Calculated properties

At the DFT-PBEsol level, LaMn3Si2 in P6/mmm, #191 (constrained to the LaOs3Si2 lattice) (remark: doubtful) shows a density of states N(E) averaged over approximately EF ± 0.2 eV of 0.937 states/eV per atom.
At the DFT (LDA) level, PdNi7 in P2/m, #10 shows a density of states N(E) averaged over approximately EF ± 0.2 eV of 1.697 states/eV per atom, a DOS spin polarization near EF of -78.53 % and a largest single-site spin moment (m_max) of 0.658 μB.
According to DFT (r2SCAN), CoPtNi2Si4 in Pm, #6 (+2% strain applied along the [001] axis) has a density of states N(E) averaged over approximately EF ± 0.2 eV of 0.266 states/eV per atom, a strain energy per atom of 3.238 meV atom⁻¹ and an axial stress under uniaxial loading (tensile positive) of 4.042 GPa.
At the DFT (r2SCAN) level, LaFeSi in P4/nmm, #129 (10 GPa) shows a density of states N(E) averaged over approximately EF ± 0.2 eV of 0.804 states/eV per atom.
At the DFT (r2SCAN) level, SrMn2SbBi in P3m1, #156 (remark: doubtful) shows a density of states N(E) averaged over approximately EF ± 0.2 eV of 0.110 states/eV per atom.
At the revPBE level, PtPdGeSi in Pmn21, #31 shows a density of states N(E) averaged over approximately EF ± 0.2 eV of 0.230 states/eV per atom.
According to DFT-PBEsol, PtNi3Si4 in Pm, #6 has a density of states N(E) averaged over approximately EF ± 0.2 eV of 0.300 states/eV per atom.
According to DFT (r2SCAN), Mn6O in P-31m (+1.5% uniaxial strain along [0001], other dimensions held) has a density of states N(E) averaged over approximately EF ± 0.2 eV of 1.067 states/eV per atom, a strain energy per atom of 3.387 meV atom⁻¹ and an axial stress under uniaxial loading (tensile positive) of 7.060 GPa.
At the DFT (r2SCAN) level, ordered Hf0.5Zr0.5N in C2/m, #12 (-3.6% strain applied along the [010] axis) shows a density of states N(E) averaged over approximately EF ± 0.2 eV of 0.292 states/eV per atom.
At the WC level, a sheet of FeSe (remark: doubtful) shows a density of states N(E) averaged over approximately EF ± 0.2 eV of 0.697 states/eV per atom.
According to DFT (r2SCAN), AuTlAsCl in P3m1, #156 has a density of states N(E) averaged over approximately EF ± 0.2 eV of 0.538 states/eV per atom.
According to DFT-PBEsol, Sr2Pd2In in C2/c (+4.5% biaxial strain in the (100) plane, other dimensions held) has a density of states N(E) averaged over approximately EF ± 0.2 eV of 0.483 states/eV per atom, a strain energy per atom of 35.19 meV atom⁻¹ and a ⟨σ∥⟩ (tension positive) of 4.541 GPa.
At the LAK level, AuCuPtSn in F-43m, #216 shows a density of states N(E) averaged over approximately EF ± 0.2 eV of 0.317 states/eV per atom and a mean Fermi speed of 10.87 10⁵ m/s.
According to DFT (r2SCAN), B1 ZrN (-2.4% strain applied along the [110] axis) has a density of states N(E) averaged over approximately EF ± 0.2 eV of 0.314 states/eV per atom, a mean Fermi speed of 10.45 10⁵ m/s, a strain energy per atom of 7.550 meV atom⁻¹ and an axial stress under uniaxial loading (tensile positive) of -8.405 GPa.
At the TPSS level, TaWCN in Pmm2 shows a density of states N(E) averaged over approximately EF ± 0.2 eV of 0.080 states/eV per atom.
At the DFT-PBEsol level, CrVO3 in R3c, #161 (+1% (0001) biaxial strain, out-of-plane dimension fixed) shows a density of states N(E) averaged over approximately EF ± 0.2 eV of 0.470 states/eV per atom, a DOS spin polarization near EF of -100 %, a largest single-site spin moment (m_max) of 1.999 μB, a strain energy per atom of 2.578 meV atom⁻¹ and a ⟨σ∥⟩ (tension positive) of 4.228 GPa.
At the DFT (LDA) level, TaSTe in P-6m2, #187 shows a density of states N(E) averaged over approximately EF ± 0.2 eV of 1.082 states/eV per atom.
At the rVV10 level, NbSn2S6 in P-3m1, #164 shows a density of states N(E) averaged over approximately EF ± 0.2 eV of 0.298 states/eV per atom.
According to DFT (r2SCAN), Hf2Ti2VN5 in C2/m, #12 (under biaxial strain of +1% in the (001) plane) has a density of states N(E) averaged over approximately EF ± 0.2 eV of 0.351 states/eV per atom, a strain energy per atom of 3.618 meV atom⁻¹ and a ⟨σ∥⟩ (tension positive) of 5.726 GPa.
According to rSCAN, HfAgGe in I4/mmm, #139 has a density of states N(E) averaged over approximately EF ± 0.2 eV of 0.236 states/eV per atom.
At the DFT-PBE level, Ru2Co3Cu5 in P-6m2 (+2% biaxial strain in the (10-10) plane) shows a density of states N(E) averaged over approximately EF ± 0.2 eV of 0.829 states/eV per atom, a DOS spin polarization near EF of -14.70 %, a largest single-site spin moment (m_max) of 1.469 μB, a strain energy per atom of 7.649 meV atom⁻¹ and a ⟨σ∥⟩ (tension positive) of 5.512 GPa.
At the DFT (LDA) level, TaRuAlCo in Pmmm (on the lattice of TaRuIrCo) shows a density of states N(E) averaged over approximately EF ± 0.2 eV of 0.898 states/eV per atom, a mean Fermi speed of 3.094 10⁵ m/s and a largest single-site spin moment (m_max) of 0.000 μB.
According to PBE+D3(BJ), 1T'-TaTe2 (under uniaxial strain of -4.5% in the [100] direction, other dimensions fixed) has a density of states N(E) averaged over approximately EF ± 0.2 eV of 0.342 states/eV per atom and an axial stress under uniaxial loading (tensile positive) of -4.734 GPa.
At the DFT-PBE level, HfTaReZn in F-43m (remark: doubtful) shows a density of states N(E) averaged over approximately EF ± 0.2 eV of 0.276 states/eV per atom.